{"formula": "an O vacancy with added N near the interface of amorphous Hf0.5Zr0.5O2 on amorphous SiO2", "case": "1.2 Å into the amorphous Hf0.5Zr0.5O2 from interface 1", "xc": "HISS", "remark": "one site in one model; a metastable level in HSE06; the same calculation in HSE06 missed its lab check", "transition level above valence band of amorphous Hf0.5Zr0.5O2 (0/-1) [eV]": 2.66}